Calculated properties

Co2Nb3Ge4 (space group C2/m)
functional: PET-OMat-S (machine-learned potential)
shear modulus (Hill average): 53.15 GPa
Young's modulus (Hill average): 143.8 GPa
Poisson's ratio (Hill average): 0.353
longitudinal speed of sound in a polycrystal: 5.326 km/s
transverse speed of sound in a polycrystal: 2.540 km/s
elastic Debye temperature: 341.9 K